DFT (r2SCAN) gives CdCuY (space group I4mm) a phonon-limited basal-plane resistivity at room temperature of 28.08 μΩ cm, a phonon contribution to the c-axis resistivity at room temperature of 40.04 μΩ cm, an electron-phonon mass enhancement parameter λ of 0.759 and an average distance an electron travels between collisions at room temperature of 5.006 nm.
DFT (r2SCAN) gives AgAl₇Ca₂ (space group P4mm) a phonon-limited basal-plane resistivity at room temperature of 9.996 μΩ cm, a phonon contribution to the c-axis resistivity at room temperature of 149.7 μΩ cm, an electron-phonon mass enhancement parameter λ of 0.227 and an average distance an electron travels between collisions at room temperature of 17.30 nm.
DFT (r2SCAN) gives Ti5Ru3 (space group P4/mmm) a phonon-limited basal-plane resistivity at room temperature of 14.62 μΩ cm, a phonon contribution to the c-axis resistivity at room temperature of 74.25 μΩ cm, an electron-phonon mass enhancement parameter λ of 0.310 and an average distance an electron travels between collisions at room temperature of 7.650 nm.
DFT (PBEsol) gives Al₅CuTa₂ (space group P4/mmm) (with the lattice vectors of Mo₂CuAl₅) a phonon-limited basal-plane resistivity at room temperature of 72.01 μΩ cm, a phonon contribution to the c-axis resistivity at room temperature of 41.69 μΩ cm, an electron-phonon mass enhancement parameter λ of 0.457 and an average distance an electron travels between collisions at room temperature of 3.206 nm.
DFT (r2SCAN) gives LaCoAl5 (space group P4/mmm) a phonon-limited basal-plane resistivity at room temperature of 10.13 μΩ cm, a phonon contribution to the c-axis resistivity at room temperature of 44.33 μΩ cm, an electron-phonon mass enhancement parameter λ of 0.245 and an average distance an electron travels between collisions at room temperature of 14.34 nm.
DFT (r2SCAN) gives Hf₂PdSb₃ (space group P4̄m2) a phonon-limited basal-plane resistivity at room temperature of 30.07 μΩ cm, a phonon contribution to the c-axis resistivity at room temperature of 243.8 μΩ cm, an electron-phonon mass enhancement parameter λ of 0.626 and an average distance an electron travels between collisions at room temperature of 5.185 nm.
DFT (PBEsol) predicts that Al₃Mo₄ (space group P6/mmm) (with the lattice vectors of Nb₄Al₃) (remark: doubtful) has a phonon-limited basal-plane resistivity at room temperature of 212.3 μΩ cm, a phonon contribution to the c-axis resistivity at room temperature of 93.09 μΩ cm, an electron-phonon mass enhancement parameter λ of 2.540 and an average distance an electron travels between collisions at room temperature of 1.255 nm.
DFT (r2SCAN) predicts that BaGaInMg₂ (space group I4mm) has a phonon-limited basal-plane resistivity at room temperature of 21.77 μΩ cm, a phonon contribution to the c-axis resistivity at room temperature of 13.64 μΩ cm, an electron-phonon mass enhancement parameter λ of 0.328 and an average distance an electron travels between collisions at room temperature of 10.16 nm.